Computed values

## low-density amorphous InGaZnO₄ (5.24 g/cm³), Ga atom (bonded to 4 O; 3.42 Å from the defect) at interstitial H (charge -1; as H on metal; nearest metals In at 1.8 Å, In at 1.9 Å, Zn at 2.6 Å, Ga at 2.8 Å and In at 3.4 Å)
LAK on r2SCAN geometries results
remark: such values missed their lab check; a learned potential made the glass; usually not the lowest form at this charge; includes a lasting rearrangement of the glass
nuclear quadrupole coupling constant C_Q of ⁷¹Ga: 13.1 MHz

## gallium zinc oxide (amorphous, 2 Ga per 1 Zn), Ga atom (neighbours O at 1.86, 1.90 and 1.99 Å; H at 1.57 Å; nearest metal Ga at 3.06 Å; 1.57 Å from the defect) at an O vacancy holding two H (charge 0; as two H on metals; the missing O was bonded to 3 Ga; nearest metals Ga at 1.6 Å, Ga at 2.2 Å, Ga at 3.1 Å, Zn at 3.2 Å and Ga at 3.3 Å)
HSE06 on r2SCAN geometries results
remark: such values missed their lab check; a learned potential made the glass
nuclear quadrupole coupling constant C_Q of ⁷¹Ga: -22.1 MHz
quadrupole asymmetry parameter η: 0.85

## gallium zinc oxide (amorphous, 5 Ga per 1 Zn), Ga atom (bonded to 4 O; 3.91 Å from the defect) at interstitial H (charge +1; as a hydroxyl; nearest metals Ga at 2.4 Å, Ga at 2.6 Å, Ga at 2.6 Å, Ga at 2.8 Å and Ga at 3.4 Å)
LAK on r2SCAN geometries results
remark: such values missed their lab check; a learned potential made the glass; includes a lasting rearrangement of the glass; the sign means little, as η is near 1
nuclear quadrupole coupling constant C_Q of ⁷¹Ga: -14.7 MHz

## a-InGaZnO (In:Ga:Zn = 1:3:2), Ga atom (bonded to 4 O at 1.84 to 1.85 Å), quenched, defect-free, sample ID 7
DFT (r2SCAN) results
remark: such values missed their lab check; a learned potential made the glass
nuclear quadrupole coupling constant C_Q of ⁷¹Ga: 9.0 MHz
quadrupole asymmetry parameter η: 0.36

## amorphous In-Ga oxide (In:Ga = 3:1), Ga atom (bonded to 5 O at 1.82 to 2.10 Å), defect-free, quenched sample 4
HSE06 on r2SCAN geometries results
remark: such values missed their lab check; a learned potential made the glass
nuclear quadrupole coupling constant C_Q of ⁷¹Ga: 16.6 MHz

## indium gallium oxide (amorphous, 1 In per 1 Ga), Ga atom (neighbours O at 1.80, 1.83 and 1.86 Å; H at 1.70 Å; nearest metal Ga at 3.18 Å; 1.7 Å from the defect) at an O vacancy holding two H (charge +2; as one H on metal and a hydroxyl; the missing O was bonded to 1 In and 2 Ga; nearest metals Ga at 1.8 Å, Ga at 1.9 Å, In at 2.4 Å, Ga at 3.4 Å and In at 3.8 Å)
HSE06 on r2SCAN geometries results
remark: such values missed their lab check; a learned potential made the glass; the sign means little, as η is near 1
nuclear quadrupole coupling constant C_Q of ⁷¹Ga: 25.6 MHz
quadrupole asymmetry parameter η: 0.90

## a-InGaZnO (In:Ga:Zn = 1:2:1), Ga atom (bonded to 4 O; 3.76 Å from the defect) at an O vacancy holding one H (charge -1; as H on metal; the missing O was bonded to 3 Ga; nearest metals In at 1.6 Å, Zn at 1.7 Å, In at 2.6 Å, Ga at 2.7 Å and Zn at 3.9 Å)
LAK on r2SCAN geometries results
remark: such values missed their lab check; a learned potential made the glass; metals trap two of the electrons, and in HSE06 such forms are almost never as stable as charge +1; the sign means little, as η is near 1
nuclear quadrupole coupling constant C_Q of ⁷¹Ga: 17.7 MHz

## amorphous Ga2O3, Ga atom (neighbours O at 1.90, 1.92, 1.95 and 1.98 Å; H at 1.57 Å; nearest metal Ga at 2.83 Å; 1.57 Å from the defect) at interstitial H (charge -1; as H on metal; nearest metals Ga at 1.6 Å, Ga at 2.3 Å, Ga at 2.6 Å, Ga at 2.7 Å and Ga at 3.1 Å)
LAK on r2SCAN geometries results
remark: such values missed their lab check; a learned potential made the glass; usually not the lowest form at this charge; includes a lasting rearrangement of the glass
nuclear quadrupole coupling constant C_Q of ⁷¹Ga: -25.8 MHz
quadrupole asymmetry parameter η: 0.71

## a-InGaZnO (In:Ga:Zn = 2:1:1), Ga atom (bonded to 4 O; 2.80 Å from the defect) at an O vacancy holding two H (charge +2; as one H on metal and a hydroxyl; the missing O was bonded to 2 Ga and 1 Zn; nearest metals Ga at 1.8 Å, Ga at 1.9 Å, Zn at 2.1 Å, Ga at 2.5 Å and Ga at 3.7 Å)
HSE06 on r2SCAN geometries results
remark: such values missed their lab check; a learned potential made the glass
nuclear quadrupole coupling constant C_Q of ⁷¹Ga: 22.0 MHz

## a-InGaZnO (In:Ga:Zn = 2:3:1), Ga atom (bonded to 4 O; 3.97 Å from the defect) at an O vacancy (charge 0; the missing O was bonded to 2 In, 1 Ga and 1 Zn; nearest metals Ga at 1.6 Å, In at 1.7 Å, Zn at 2.1 Å, In at 2.5 Å and In at 3.5 Å)
DFT (r2SCAN) results
remark: such values missed their lab check; a learned potential made the glass
nuclear quadrupole coupling constant C_Q of ⁷¹Ga: 10.6 MHz
quadrupole asymmetry parameter η: 0.62

## amorphous In-Ga-Zn oxide (In:Ga:Zn = 1:3:6), Ga atom (bonded to 4 O; 3.65 Å from the defect) at interstitial H (charge +1; as a hydroxyl; nearest metals Zn at 2.5 Å, Zn at 2.5 Å, In at 2.7 Å, Ga at 2.9 Å and Zn at 3.0 Å)
HSE06 on r2SCAN geometries results
remark: such values missed their lab check; a learned potential made the glass; the structure isn't a minimum in HSE06
nuclear quadrupole coupling constant C_Q of ⁷¹Ga: 17.4 MHz

## a-InGaZnO (In:Ga:Zn = 5:1:6), Ga atom (bonded to 4 O at 1.83 to 1.88 Å), quenched, defect-free, sample ID 2
r2SCAN with semicore states results
remark: such values missed their lab check; a learned potential made the glass
nuclear quadrupole coupling constant C_Q of ⁷¹Ga: 21.0 MHz

## amorphous In-Ga oxide (In:Ga = 1:2), Ga atom (bonded to 4 O; 3.30 Å from the defect) at an O vacancy holding one H (charge +1; as H on metal; the missing O was bonded to 4 Ga; nearest metals Ga at 1.8 Å, Ga at 2.0 Å, Ga at 2.2 Å, Ga at 2.2 Å and Ga at 3.3 Å)
DFT (r2SCAN) results
remark: such values missed their lab check; a learned potential made the glass
nuclear quadrupole coupling constant C_Q of ⁷¹Ga: -20.1 MHz
quadrupole asymmetry parameter η: 0.51

## indium gallium oxide (amorphous, 1 In per 5 Ga), Ga atom (bonded to 4 O; 3.58 Å from the defect) at an O vacancy holding one H (charge -1; as H on metal; the missing O was bonded to 3 Ga; nearest metals Ga at 2.1 Å, Ga at 2.2 Å, Ga at 2.3 Å, Ga at 3.1 Å and Ga at 3.7 Å)
HSE06 on r2SCAN geometries results
remark: such values missed their lab check; a learned potential made the glass; metals trap two of the electrons, and in HSE06 such forms are almost never as stable as charge +1; includes a lasting rearrangement of the glass
nuclear quadrupole coupling constant C_Q of ⁷¹Ga: -22.9 MHz

## amorphous In-Ga-Zn oxide (In:Ga:Zn = 3:1:2), Ga atom (bonded to 5 O; to 4 O without the defect; 3.33 Å from the defect) at an O vacancy holding one H (charge +1; as H on metal; the missing O was bonded to 4 In; nearest metals In at 2.0 Å, In at 2.3 Å, In at 2.4 Å, In at 2.4 Å and In at 3.4 Å)
HSE06 on r2SCAN geometries results
remark: such values missed their lab check; a learned potential made the glass; the structure isn't a minimum in HSE06; includes a lasting rearrangement of the glass; the sign means little, as η is near 1
nuclear quadrupole coupling constant C_Q of ⁷¹Ga: -23.3 MHz

## amorphous In-Ga-Zn oxide (In:Ga:Zn = 2:2:1), Ga atom (bonded to 5 O; 3.66 Å from the defect) at interstitial H (charge +1; as a hydroxyl; nearest metals Ga at 2.4 Å, In at 2.5 Å, Ga at 2.5 Å, Zn at 2.6 Å and Ga at 2.9 Å)
LAK on r2SCAN geometries results
remark: such values missed their lab check; a learned potential made the glass
nuclear quadrupole coupling constant C_Q of ⁷¹Ga: -8.4 MHz

## indium gallium oxide (amorphous, 2 In per 1 Ga), Ga atom (bonded to 4 O; to 5 O without the defect; 2.11 Å from the defect) at an O vacancy holding two H (charge +2; as one H on metal and a hydroxyl; the missing O was bonded to 3 In and 1 Ga; nearest metals In at 2.1 Å, Ga at 2.1 Å, In at 2.4 Å, In at 2.6 Å and In at 3.3 Å)
LAK on r2SCAN geometries results
remark: such values missed their lab check; a learned potential made the glass
nuclear quadrupole coupling constant C_Q of ⁷¹Ga: 22.5 MHz

## a-InGaZnO (In:Ga:Zn = 2:1:2), Ga atom (neighbours O at 1.85, 1.87, 1.94, 1.98 and 1.98 Å; nearest metal Ga at 2.81 Å; 2.54 Å from the defect) at interstitial H (charge +1; as a hydroxyl; nearest metals Ga at 2.3 Å, Ga at 2.5 Å, Zn at 2.7 Å, Ga at 3.3 Å and In at 3.3 Å)
DFT (r2SCAN) results
remark: such values missed their lab check; a learned potential made the glass; includes a lasting rearrangement of the glass
nuclear quadrupole coupling constant C_Q of ⁷¹Ga: -9.5 MHz
quadrupole asymmetry parameter η: 0.74

## a-InGaZnO (In:Ga:Zn = 1:1:4), Ga atom (bonded to 4 O; 3.08 Å from the defect) at an O vacancy (charge +2; the missing O was bonded to 1 Ga and 3 Zn; nearest metals Zn at 2.2 Å, Zn at 2.4 Å, Ga at 2.4 Å, Zn at 2.6 Å and Ga at 3.1 Å)
DFT (r2SCAN) results
remark: such values missed their lab check; a learned potential made the glass
nuclear quadrupole coupling constant C_Q of ⁷¹Ga: 31.6 MHz
quadrupole asymmetry parameter η: 0.14